Calculated properties

## LiMoN2 in P63/mmc
r2SCAN results
bulk elastic modulus: 171 GPa

## SrHfS4 in P42/mmc
r²SCAN+rVV10 results
bulk elastic modulus: 82 GPa